Computed values

Formula & Symmetry & Case & expt. & Method & Remark & Result \\
\hline
bismuth oxytelluride (Bi$_2$O$_2$Te) & I4/mmm & (101) face, 7.6-Å-thick slab & - & PBE & - & VBM depth below vacuum 4.07 eV \\
anti-Ruddlesden-Popper Ca$_4$OP$_2$ & - & (100) face, 6.8-Å-thick slab & - & PBE+D3(BJ) & doubtful: it includes the strain energy of another functional's geometry & surface energy σ 1.24 J/m² \\
zinc-blende Si$_{0.5}$Ge$_{0.5}$ & - & (110) face, 7.8 Å thick hydrogen-passivated film & - & PW91 & - & VBM depth below vacuum 4.65 eV \\
ordered Mg$_{0.5}$Zn$_{0.5}$O & P3m1 & neutral native magnesium interstitial ($\mathrm{Mg_{i}}$), 32-atom supercell, referenced to the pure elements & - & PET-MAD-S 1.6 (machine-learned potential) & - & formation enthalpy 2.23 eV \\
Al$_2$Cu$_3$ & - & (001)-oriented film, film thickness ~8 Å, {210}-oriented with respect to the parent cubic axes, Sn in place of the outermost Al & - & PBEsol & - & electron work function 4.40 eV \\
Al$_2$GaIn$_3$N$_6$ & C2/m & - & - & PET-OMat-S (machine-learned potential) & - & volume 10.9 A^3/atom \\
AsIRh & - & nanosheet & - & PBEsol & doubtful & DOS near E$_F$ (about ±0.4 eV) 0.580 states/eV per atom \\
Zn2TeSe & P-4m2 & - & - & r²SCAN & - & total (electronic + ionic) dielectric constant 10.2 \\
LaNO4 & I41/amd & - & - & MACE-MPA-0 (machine-learned potential) & - & G$_H$ 21.12 GPa; Hill-averaged Young's modulus 58.74 GPa; C11 123.6 GPa; C12 28.80 GPa; C13 75.55 GPa; C33 318.1 GPa \\
NbS$_2$Se$_2$W & P3m1 & neutral tungsten vacancy (VW), 24-atom simulation cell & - & PBE+D3(BJ) & - & DOS near E$_F$ (about ±0.4 eV) 0.658 states/eV per atom \\
body-centered tetragonal indium metal & - & (001) face, 6.9-Å-thick slab & - & PBE+rVV10L & - & DOS near E$_F$ (about ±0.2 eV) 0.582 states/eV per atom \\
ordered Cs$_{0.25}$Rb$_{0.75}$H & Pm-3m & neutral rubidium vacancy (VRb), 32-atom supercell, referenced to the pure elements & - & PBE & doubtful: it includes the strain energy of another functional's geometry & formation enthalpy 2.81 eV \\
PtPdSi & I-4m2 & (100) surface, 6.1 Å film & - & r²SCAN & - & computed electronic band gap 0.00 eV \\
C$_2$HgPbTi$_4$ & P-6m2 & - & - & PBEsol & - & C33 254.8 GPa; C44 72.05 GPa \\
fcc gold & - & (110) face, 7.2-Å-thick slab & Au (fcc, Fm-3m): mean surface energy 1.4 J/m² & r2SCAN+SOC & doubtful: it includes the strain energy of another functional's geometry & surface energy σ 1.12 J/m² \\
rhombohedral dibismuth tritelluride & R-3m & nanosheet, 1-layer & Bi2Te3 (R-3m): ionisation energy 5.3 eV (photoemission threshold) & PBEsol & - & VBM depth below vacuum 5.42 eV \\